hybrid DFT (HSE06) gives Li2C2O4·10H2O (space group C2/m) a theoretical band gap of 5.42 eV.